DFT results

According to DFT-PBE, the (11-20) surface of TiTaC (R3m) (4.6 Å film) has a mean density of states in a window of roughly ±0.2 eV centred on EF of 0.981 states/eV per atom.
At the DFT-PBEsol level, a (100) thin film of PaSb₂ (roughly 9 angstroms thick) shows an ionization energy of 4.35 eV.